Calculated properties

| Compound | Case | Functional | Remark | Segregation energy from the film's middle (negative if favorable) [eV per Sc] |
|---|---|---|---|---|
| a free-standing (101) film of 6 cation layers cut from tetragonal (P42/nmc) Hf0.5Zr0.5O2 | indexed on a 3.6 × 3.6 × 5.2 Å cell, Hf and Zr in alternate planes, bare, doped with 2 Sc for Hf and 1 O vacancy per 45 Å² cell, dopants in the outermost cation layer | one-shot HSE06 on r²SCAN+rVV10 orbitals and geometries | the same calculation in r2SCAN+rVV10 missed its lab check; the doped film is only metastable; the doped film is only metastable with the dopants in the middle; includes a rearrangement of a face with the dopants in the middle | -0.497 |